HSE run on (0 1 0)-oriented HfW2TiO8 surface (Imm2, no. 44), film 10.2 angstroms in thickness (remark: doubtful: it includes the strain energy of another functional's geometry) finished: surface energy = 0.97 J m⁻²
GGA-PBEsol run on (1 0 0)-oriented Sc5SeS5 surface (C2/m, no. 12), film 16.4 angstroms in thickness finished: surface energy = 1.58 J m⁻²
HSE run on (1 0 0)-oriented Y3Pt surface (Pnma, no. 62), film 7.0 angstroms in thickness (remark: doubtful: it includes the strain energy of another functional's geometry) finished: surface energy = 1.02 J m⁻²
HISS run on (1 1 0)-oriented TaRu5Si4 surface (P4/mmm, no. 123), film 8.2 angstroms in thickness (remark: doubtful: it includes the strain energy of another functional's geometry) finished: surface energy = 2.37 J m⁻²
HSE run on (0001)-oriented Ag3Zn3In surface (P6_3/m, no. 176), film 4.6 angstroms in thickness (remark: doubtful: it includes the strain energy of another functional's geometry) finished: surface energy = 0.67 J m⁻²
r2SCAN+rVV10 run on (0 1 0)-oriented Na2Cu2CrTe4 surface (C2/m, no. 12), film 7.9 angstroms in thickness finished: surface energy = 0.58 J m⁻²
HSE run on (1 0 0)-oriented LaNiSiN surface (P4/nmm, no. 129), film 9.5 angstroms in thickness (remark: doubtful: it includes the strain energy of another functional's geometry) finished: surface energy = 1.53 J m⁻²
SevenNet-l3i5 (machine-learned potential) run on (1 1 0)-oriented RbK4F5 surface (C2/m, no. 12), film 10.8 angstroms in thickness finished: surface energy = 0.47 J m⁻²
HSE run on (10-10)-oriented TiMoSi surface (P-62m, no. 189), film 5.9 angstroms in thickness (remark: doubtful: it includes the strain energy of another functional's geometry) finished: surface energy = 2.62 J m⁻²
r²SCAN run on (0 1 0)-oriented CoIn2 surface (Fddd, no. 70), film 9.4 angstroms in thickness (remark: doubtful) finished: surface energy = 0.64 J m⁻²
PET-OMat-S (machine-learned potential) run on (1 0 0)-oriented LiInS2 surface (Pna2_1, no. 33), film 10.3 angstroms in thickness finished: surface energy = 0.47 J m⁻²
vdW-DF3-opt2 run on (0 0 1)-oriented A15 Cr surface, film 12.9 angstroms in thickness (remark: doubtful: it includes the strain energy of another functional's geometry) finished: surface energy = 3.82 J m⁻²; vs experiment: Cr (bcc, Im-3m): mean surface energy = 2.32 J/m² (best value, extrapolated to 0 K)
PET-OMAD-S (machine-learned potential) run on (0 1 0)-oriented LaPSe surface (Pnma, no. 62), film 11.6 angstroms in thickness finished: surface energy = 0.74 J m⁻²
r2SCAN+D3(BJ)-ATM+SOC run on (10-10)-oriented TaMo5 surface (P-3m1, no. 164), film 15.5 angstroms in thickness (remark: doubtful: it includes the strain energy of another functional's geometry) finished: surface energy = 3.52 J m⁻²
r2SCAN+rVV10 run on (1 0 0)-oriented NaIO3 surface (Pnma, no. 62), film 12.8 angstroms in thickness finished: surface energy = 0.48 J m⁻²
PET-OMat-S (machine-learned potential) run on (1 0 0)-oriented Ca4Mg surface (I4/m, no. 87), film 9.6 angstroms in thickness finished: surface energy = 0.49 J m⁻²
HSE run on Mg2ZrRh (I4/mmm), (100) surface, 6.4 Å film (remark: doubtful: it includes the strain energy of another functional's geometry) finished: surface energy = 1.32 J m⁻²
HSE12s run on (0 1 0)-oriented Sc6Te3SeS2 surface (C2/m, no. 12), film 17.4 angstroms in thickness (remark: doubtful: it includes the strain energy of another functional's geometry) finished: surface energy = 1.01 J m⁻²
HSE12s run on (1 0 0)-oriented LaPdGeP surface (P4/nmm, no. 129), film 10.4 angstroms in thickness (remark: doubtful: it includes the strain energy of another functional's geometry) finished: surface energy = 1.19 J m⁻²
HSE run on (11-20)-oriented IrRhZn4Si2 surface (P-6m2, no. 187), film 10.1 angstroms in thickness (remark: doubtful: it includes the strain energy of another functional's geometry) finished: surface energy = 1.59 J m⁻²
r²SCAN run on (1 0 0)-oriented NaO2Cl surface (C2/c, no. 15), film 11.6 angstroms in thickness finished: surface energy = 0.24 J m⁻²
r²SCAN run on Al2NP (Pmc21), (110) surface, 6.0 Å film finished: surface energy = 0.95 J m⁻²
r2SCAN+SOC run on (1 1 0)-oriented La4Pd2Sn5 surface (C2/m, no. 12), film 8.6 angstroms in thickness (remark: doubtful: it includes the strain energy of another functional's geometry) finished: surface energy = 1.08 J m⁻²
optPBE-vdW run on (1 0 1)-oriented Ta5Nb4Pd surface (P4/mmm, no. 123), film 12.8 angstroms in thickness (remark: doubtful: it includes the strain energy of another functional's geometry) finished: surface energy = 2.58 J m⁻²
r2SCAN+D3(BJ) run on (1 1 0)-oriented AuBiO2 surface (P2_1/m, no. 11), film 9.2 angstroms in thickness finished: surface energy = 1.04 J m⁻²
r2SCAN+rVV10 run on (11-20)-oriented HgZn2Se2Te surface (P3m1, no. 156), film 6.3 angstroms in thickness finished: surface energy = 0.40 J m⁻²
HSE run on (1 1 0)-oriented La5Ag3 surface (P4/mmm, no. 123), film 10.6 angstroms in thickness (remark: doubtful: it includes the strain energy of another functional's geometry) finished: surface energy = 0.73 J m⁻²
PET-OMat-S (machine-learned potential) run on (0001)-oriented Sc2Hf2Co3 surface (R-3m, no. 166), film 14.0 angstroms in thickness finished: surface energy = 1.40 J m⁻²
r²SCAN run on (11-20)-oriented Ba2AuSi surface (R3m, no. 160), film 8.9 angstroms in thickness finished: surface energy = 0.53 J m⁻²
r2SCAN+rVV10 run on (1 1 0)-oriented MnCoO4 surface (Imma, no. 74), film 8.0 angstroms in thickness (remark: doubtful: it includes the strain energy of another functional's geometry) finished: surface energy = 1.41 J m⁻²
SevenNet-0 (machine-learned potential) run on (1 0 0)-oriented PbSn4SeTe4 surface (I4/mmm, no. 139), film 8.8 angstroms in thickness finished: surface energy = 0.18 J m⁻²
GGA-PBEsol run on LaScP (I4/mmm), (100) surface, 4.2 Å film finished: surface energy = 1.06 J m⁻²